Within r2SCAN+rVV10, the reaction SiCl3* → SiCl2* + Cl* (decomposition of an adsorbed fragment; the group's Cl moves to a surface Si atom that is two bonds from its site, and its Si atom bonds to a surface Si atom that is two bonds from its site) at the two atoms of one dimer (Si-SiCl3 and Si-Cl) on Si(001)-(2×1) with no spectator adsorbates around the reaction site (2.36 nm² simulation cell) is found to have a d(Cl–Si) at the TS (bond formed) of 2.12 Å, a transition-state interatomic distance of the Si–Si bond made in the reaction of 3.98 Å, a TS bond length of the Si–Cl bond that is cleaved of 3.66 Å and a lower bound on the imaginary frequency of the transition state of 85 cm^-1. Within r2SCAN+rVV10, the ligand transfer F* + SOCl2 → Cl* + SOFCl, which hands Cl to a top Si atom (originally bonded to 3 O and 1 F) on α-cristobalite SiO2(101) with 4.9 F per nm² (1.63 nm² cell) is found to have a Cl-Si separation at the saddle point (bond formed in the reaction) of 2.14 Å, a S-F separation at the saddle point (bond formed in the reaction) of 2.18 Å, a S-Cl separation at the saddle point (bond broken in the reaction) of 2.95 Å, a F-Si separation at the saddle point (bond broken in the reaction) of 1.85 Å and a lower bound on the imaginary frequency of the transition state of 238 cm^-1.